DFT results

Cl substituting for Ir at the metastable form of the coincidence interface of IrAl(110) with O-terminated α-quartz SiO2(0001), one solute atom per 1.27 nm², matched at 10:6 surface cells, rotated by 0°, SiO2 strained by 1.4% and -0.6% | r²SCAN (remark: not checked against measurements; an idealized interface, with no sites tried inside the SiO2; the partner has distorted; the clean interface may be only metastable; the host has moments that may be an artifact; the conductor would break within itself first; the fracture surfaces are metastable; the bare oxygen-rich face may have a lower form) | free-surface segregation energy from a substitutional site in bulk IrAl (negative if bound) (solute on the IrAl fracture surface): -7.07 eV
Cl substituting for Al at the coincidence interface of IrAl(110) with Ta-terminated WC-type TaN(0001), one solute atom per 1.14 nm², matched at 9:16 surface cells, rotated by 5.9°, TaN strained by -0.4% and -4.2% | r²SCAN (remark: not checked against measurements; an idealized interface, with no sites tried inside the TaN; the host has moments that may be an artifact; the conductor would break within itself first) | free-surface segregation energy from a substitutional site in bulk IrAl (negative if bound) (solute on the TaN fracture surface): -5.80 eV